- (10-10) hexagonal LuIrSn surface in P-62m, No. 189, thickness t = 19.3 Å: HSE12 (remark: doubtful) N(E) within ~0.2 eV of E_F 0.464 states/eV per atom
- ScSe in P-6m2, (11-20) surface, 16.3 Å film: PBEsol N(E) within ~0.2 eV of E_F 1.144 states/eV per atom
- Y2PtGa2 in C2/m: PBEsol N(E) within ~0.2 eV of E_F 0.645 states/eV per atom, Hill-averaged shear modulus G_H 42.66 GPa, E_VRH 111.4 GPa, polycrystalline Poisson's ratio ν (Hill average) 0.305, polycrystalline longitudinal sound velocity 4.312 km/s, isotropic aggregate V_S 2.282 km/s
- tetragonal Rh5InAl4 in P4/mmm, No. 123: r²SCAN+D3(BJ)-ATM N(E) within ~0.2 eV of E_F 0.264 states/eV per atom
- (101) tetragonal Ti5ZnSb2 surface in I4/mcm, No. 140, thickness t = 9.2 Å: LDA N(E) within ~0.2 eV of E_F 1.240 states/eV per atom
- (100) monoclinic MgAu8Al2 surface in C2/m, No. 12, thickness t = 13.8 Å: HSE06 (remark: doubtful) N(E) within ~0.2 eV of E_F 0.192 states/eV per atom
- KCoCl3, (10-10) slab, approximately 12 Å thick, indexed in the ordered unit cell, with Na on the outermost K sites: PBEsol N(E) within ~0.2 eV of E_F 0.799 states/eV per atom, electron spin polarization in an energy window around E_F -94.98 %, highest spin magnetic moment among all atomic sites 2.447 μ_B
- hexagonal Pd3In in P6_3/mmc, No. 194: rev-vdW-DF2 N(E) within ~0.2 eV of E_F 0.812 states/eV per atom
- ZrIrCuAl in F-43m, (110) surface, 6.6 Å film: PBEsol N(E) within ~0.2 eV of E_F 0.636 states/eV per atom
- V2AlC, (11-20) film, about 7 Å thick (on the ordered crystal's own axes), with In for the outermost Al: PBEsol N(E) within ~0.2 eV of E_F 0.766 states/eV per atom
- orthorhombic WIr3 in Pmmn, No. 59: HSE06 N(E) within ~0.2 eV of E_F 0.400 states/eV per atom
- rhombohedral MgAu4Zn2Al in R-3m, No. 166: SG4 N(E) within ~0.2 eV of E_F 0.253 states/eV per atom
- (10-10) hexagonal Ti5Co surface in P6_3/mmc, No. 194, thickness t = 14.1 Å: BEEF-vdW N(E) within ~0.2 eV of E_F 1.242 states/eV per atom
- tetragonal IrPtSn4 in P4/mmm, No. 123: vdW-DF-cx N(E) within ~0.2 eV of E_F 0.243 states/eV per atom
- MoRh2Cu in I4/mmm, (100) surface, 3.8 Å film: BEEF-vdW N(E) within ~0.2 eV of E_F 1.470 states/eV per atom
- (11-20) hexagonal Mo3Ru5 surface in P-6m2, No. 187, thickness t = 4.1 Å: PBEsol N(E) within ~0.2 eV of E_F 1.206 states/eV per atom
- monoclinic SnTe5 in P2/m, No. 10: HSE06 N(E) within ~0.2 eV of E_F 0.332 states/eV per atom
- Cu2Sb2S5 in C2/m, sheet, 2 layers: optB88-vdW N(E) within ~0.2 eV of E_F 0.547 states/eV per atom
- (001) orthorhombic CaCu2In surface in Pmma, No. 51, thickness t = 7.2 Å: r2SCAN N(E) within ~0.2 eV of E_F 0.672 states/eV per atom
- (10-10) trigonal Ni6Cu3Sn2Sb surface in P-3m1, No. 164, thickness t = 7.2 Å: PBEsol (remark: doubtful) N(E) within ~0.2 eV of E_F 0.714 states/eV per atom
- PtAl4Ge in P4/mmm, (101) surface, 13.8 Å film: HISS+SOC N(E) within ~0.2 eV of E_F 0.121 states/eV per atom
- Ca5PdAu4, (110) slab, around 8 angstroms thick, outermost gold swapped out for silver: HSEsol N(E) within ~0.2 eV of E_F 0.471 states/eV per atom
- (10-10) hexagonal La3IrSn3Ge2 surface in P-62m, No. 189, thickness t = 13.2 Å: BLYP (remark: doubtful: the cells may differ in a second way, such as a distortion that only some of them made, so their differences needn't come from the stated change) N(E) within ~0.2 eV of E_F 0.448 states/eV per atom
- (010) orthorhombic TaPt5 surface in Cmmm, No. 65, thickness t = 17.7 Å: HSE06 N(E) within ~0.2 eV of E_F 0.516 states/eV per atom
- (0001) hexagonal RuRh3 surface in P6_3/mmc, No. 194, thickness t = 8.6 Å: r2SCAN N(E) within ~0.2 eV of E_F 1.466 states/eV per atom
- Y2SbTe in P4/mmm, (110) surface, 15.3 Å film: HSE06 (remark: doubtful) N(E) within ~0.2 eV of E_F 0.365 states/eV per atom
- (11-20) rhombohedral Ag5Al3 surface in R3m, No. 160, thickness t = 7.3 Å: r²SCAN+D3(BJ)-ATM N(E) within ~0.2 eV of E_F 0.296 states/eV per atom
- (11-20) trigonal BaGa2Ge2 surface in P-3m1, No. 164, thickness t = 10.8 Å: r2SCAN N(E) within ~0.2 eV of E_F 0.085 states/eV per atom
- (100) tetragonal TiAl3N4 surface in I4/mmm, No. 139, thickness t = 10.3 Å: PBEsol N(E) within ~0.2 eV of E_F 0.325 states/eV per atom
- ScPt2In in Fm-3m, (110) surface, 9.2 Å film: PBEsol N(E) within ~0.2 eV of E_F 0.406 states/eV per atom
- (100) tetragonal BaRu2BP surface in I4mm, No. 107, thickness t = 6.0 Å: TM N(E) within ~0.2 eV of E_F 0.596 states/eV per atom
- Sn3AsTe2 in I4/mmm: r2SCAN (remark: doubtful) N(E) within ~0.2 eV of E_F 0.391 states/eV per atom